Task: estimate the r2SCAN result for tetragonal In1 La1 Sn2 (space group P4/mmm, tetragonal).
Answer: atomic volume 27 Å3/atom

Q: What does r2SCAN give for L21 Cu2HfAl?
A: The atomic volume is 15 Å3/atom.